Computed values

At the r2SCAN meta-GGA level, Zn at the Σ3(111)[1-10] coherent twin boundary in fcc Ir (on Ir sites, solute coverage 5.21 atoms/nm²) shows a minimum Zn-Ir distance of 2.71 Å, a Bader charge on the zinc solute of 0.67 e and a Δδn (normal expansion, relative to clean GB) of -0.02 Å.